DFT results

* triclinic CuMg31Ti7NbN32 (space group P1, #1): r²SCANh mean atomic volume 12 Å³ per atom
* Na3InSb2 (space group Ibam): r²SCAN+rVV10 theoretical density 4.02 g/cc, energy relative to competing phases 38 meV per atom, E_coh 2.41 eV atom⁻¹
* Ti2Ge (space group P63/mmc): r2SCAN shear modulus 83 GPa, Young's modulus 207 GPa
* La8Sc3Al4HfO24 (space group P4/m): r2SCAN shear modulus 94 GPa, Young's modulus 242 GPa